Au6AgSn8 (R-3), As substituting for Sn (6-fold site), 1 in 16 by WC → DOS within ~0.4 eV of EF 0.396 states/eV per atom
γ-TiAl (P4/mmm), Ga substituting for Al, 1 in 16 by GGA-PBEsol → DOS within ~0.4 eV of EF 0.885 states/eV per atom
Mg₂MoPd₉ (P4/mmm), Mg-site Zn (Zn(Mg)), 1 in 8 by HSEsol → DOS within ~0.4 eV of EF 0.458 states/eV per atom
Cs₂UI₆ (Fm3̄m) by rMS-RPBEl (remark: doubtful) → DOS within ~0.4 eV of EF 0.770 states/eV per atom, spin polarisation in the vicinity of the Fermi level 99.50 %